DFT results

| Crystal | Symmetry | System | Method | Remark | Result |
|---|---|---|---|---|---|
| La5AgS8 | I-4, #82 | - | r²SCAN | the crystal is unstable | ΔE_rxn for S(s) loss -0.17 eV per S atom |
| BaSr2AlO4F | I4/mcm | (301) surface | r²SCAN | - | γ_surf 1.09 J/m2 |
| Ca2As3 | P2/c, #13 | - | r²SCAN | - | theoretical density 4.21 g/cm^3; energy relative to competing phases 7 meV/atom; crystal binding energy relative to isolated atoms 3.59 eV per atom |
| CeHfNi2 | Amm2, #38 | - | r²SCAN | - | net magnetic moment μ 0.00 Bohr magnetons per atom |